c-boron nitride, (C_B–S_N) defect complex, charge +1, C3v symmetry by HSE06 at r²SCAN's lattice -> average distance between the defect C atom and 3 neighboring N atoms 1.459 Å